DFT results

Task: estimate the r²SCAN+D3(BJ) result for F2 O3 Te2 (space group P-1) (+2% biaxial strain in the (001) plane).
Answer: softest optical mode frequency at q = 0 (negative if unstable) 75.23 cm^-1

Task: estimate the HSE12 result for LiCdPTe4 (space group I-4).
Answer: softest optical mode frequency at q = 0 (negative if unstable) 28.58 cm^-1